According to r2SCAN + a Boltzmann size-effect model, Ir2P [Fm-3m] ((110) top surface, current along [1-10], single crystal with fully diffuse surfaces) (remark: not checked against measurements; its bulk resistivity comes from a calculation that missed its lab check; the lattice has imaginary phonons at 295 K in one or more functionals) has a line resistivity at 295 K (5 nm CD, aspect ratio 1) of 23.5 μΩ·cm, a line resistivity at 295 K (10 nm CD, aspect ratio 1) of 13.6 μΩ·cm and a line resistivity at 295 K (20 nm CD, aspect ratio 1) of 8.55 μΩ·cm.
According to scalar-relativistic r2SCAN, the isolated neutral C–Ga diatomic system (best candidate found for the electronic ground state) has a ΔE from the lowest to the next-lowest electronic configuration found at R = 0.45 Å of 0.04 eV, a ΔE from the lowest to the next-lowest electronic configuration found at R = 0.5 Å of 0.52 eV, a ΔE from the lowest to the next-lowest electronic configuration found at R = 0.6 Å of 0.17 eV, a ΔE from the lowest to the next-lowest electronic configuration found at R = 0.7 Å of 0.23 eV, a ΔE from the lowest to the next-lowest electronic configuration found at R = 0.8 Å of 0.40 eV and a ΔE from the lowest to the next-lowest electronic configuration found at R = 0.9 Å of 0.27 eV.
According to LDA, polar Pca2₁ Hf0.5Zr0.5O2 containing Ba on 3.12% of cation sites together with compensating O-site vacancies on 1.56% of O sites ((001) film, -2% biaxial strain, Zr16Hf15BaO63 SQS cell, single domain, axis 1 = long axis, axis 3 ∥ P (fluorite reference)) (remark: not checked against measurements) has an elastic constant C44 of 91 GPa, an elastic constant C55 of 98 GPa and an elastic constant C66 of 137 GPa.
At the HSE06 level, the Vac_Si defect in c-silicon (ground-state structure at each charge state q) (remark: it may have changed its form; a charge isn't stable at this strain) shows a thermodynamic transition level +2/+1 above the valence band edge for +2% biaxial strain on (001), in the most stable defect orientation of -0.074 eV.